First-principles data

Calculations on the (001) surface plane of Ga₂GeTe (No. 122) (terminated by half a plane of Ga over GeTe, from the bulk band edges) with r2SCAN+rVV10 yield an E_vac − E_CBM of 3.9 eV.

With r2SCAN meta-GGA, we obtain for the (112̄0) surface plane of LiNbO3-type ZnGeO₃ (terminated by O over O and O, from the bulk band edges) an E_vac − E_CBM of 5.8 eV.

Calculations on the (010) surface plane of IrSb₂ (No. 14) (terminated by Sb over Ir, from the bulk band edges) with HSE06 hybrid DFT yield an E_vac − E_CBM of 4.4 eV.

Calculations on the (101̄1) surface plane of ZnNiO₂ (No. 166) (terminated by half a plane of Zn over O, from the bulk band edges) with HSE06 hybrid DFT yield an E_vac − E_CBM of 1.9 eV.

Calculations on the (101̄1) surface plane of Ba₃CaRuO₆ (No. 167) (terminated by Ba over O, from the bulk band edges) with r2SCAN meta-GGA yield an E_vac − E_CBM of 1.9 eV.

With HSE06 hybrid DFT, we obtain for the (110) surface of Bi3AuO6 (P2/m) (ending in O over O and O, from the bulk band edges) an E_vac − E_CBM of 3.7 eV.

Calculations on the (10-12) surface of BaAg2S2 (P-3m1) (ending in S over Ag, from the bulk band edges) with r2SCAN meta-GGA yield an E_vac − E_CBM of 3.3 eV.

Calculations on the (110) surface plane of ordered Mg₀.₇₅Zn₀.₂₅Se (No. 215) (terminated by MgZnSe₂ over Mg₂Se₂, from the bulk band edges) with r2SCAN+rVV10 yield an E_vac − E_CBM of 3.8 eV.

Calculations on the (110) surface plane of ordered Ge₀.₅Si₀.₅S₂ (No. 82) (terminated by S over SiS₂, from the bulk band edges) with HSE06 hybrid DFT yield an E_vac − E_CBM of 4.0 eV.

With r2SCAN meta-GGA, we obtain for the (0001) surface plane of NZP-type CaZr₄(PO₄)₆ (terminated by Zr over 3 O, from the bulk band edges) an E_vac − E_CBM of 2.8 eV.

With r2SCAN meta-GGA, we obtain for the (100) surface plane of SrBi₂Ta₂O₉ (No. 41) (terminated by half a plane of O over SrBi₂Ta₂O₃, from the bulk band edges) an E_vac − E_CBM of 4.3 eV. Measurements on SrBi2Ta2O9 (Cmc21) find an electron affinity of 3.4 eV (film, XPS).

Calculations on the (110) surface plane of GeVO₄ (No. 109) (terminated by 2 O over GeV, from the bulk band edges) with r2SCAN+U yield an E_vac − E_CBM of 5.9 eV.

With HSE06 hybrid DFT, we obtain for the (110) surface of Al2SeS2 (I41md) (ending in Al over half a plane of S and Se, from the bulk band edges) an E_vac − E_CBM of 2.7 eV.

Calculations on the (110) surface plane of AgCoF₅ (No. 15) (terminated by half a plane of F over F and 2 Ag, from the bulk band edges) with r2SCAN+U yield an E_vac − E_CBM of 7.6 eV.

With HSE06 hybrid DFT, we obtain for the (0001) surface plane of ZnIrF₆ (No. 148) (terminated by 3 F over Ir, from the bulk band edges) an E_vac − E_CBM of 7.5 eV.

With HSE06 hybrid DFT, we obtain for the (001) surface plane of ordered AlAs₀.₅P₀.₅ (No. 115) (terminated by half a plane of Al over P, from the bulk band edges) an E_vac − E_CBM of 4.0 eV.

With HSE06 hybrid DFT, we obtain for the (110) surface of PdP2 (C2/c) (ending in half a plane of P over P and Pd, from the bulk band edges) an E_vac − E_CBM of 5.0 eV.

With r2SCAN+rVV10, we obtain for the (0001) surface plane of ordered W₀.₅Mo₀.₅S₂ (No. 164) (terminated by S over W, S, S and Mo, from the bulk band edges) an E_vac − E_CBM of 4.4 eV.

Calculations on the (110) surface plane of spinel CuAl₅S₈ (terminated by S (out of AlS₂) over AlS (out of AlS₂) and CuAl₃S₄, from the bulk band edges) with HSE06 hybrid DFT yield an E_vac − E_CBM of 3.9 eV.

Calculations on the (110) surface plane of ZnSe₂O₅ (No. 60) (terminated by O over Zn, from the bulk band edges) with HSE06 hybrid DFT yield an E_vac − E_CBM of 3.1 eV.

Calculations on the (100) surface of zircon-type ScVO4 (I41/amd) (ending in O over ScVO2, from the bulk band edges) with r2SCAN meta-GGA yield an E_vac − E_CBM of 5.2 eV.

With HSE06 hybrid DFT, we obtain for the (110) surface plane of diopside-type CaMgGe₂O₆ (terminated by O over Mg, from the bulk band edges) an E_vac − E_CBM of 3.3 eV.

Calculations on the (112̄0) surface plane of Sr₃EuRhO₆ (No. 167) (terminated by 2 Sr over 2 O, from the bulk band edges) with HSE06 hybrid DFT yield an E_vac − E_CBM of 1.4 eV.

Calculations on the (0001) surface plane of TiP₂O₆F₂ (No. 147) (terminated by F over P, from the bulk band edges) with r2SCAN+rVV10 yield an E_vac − E_CBM of 5.1 eV.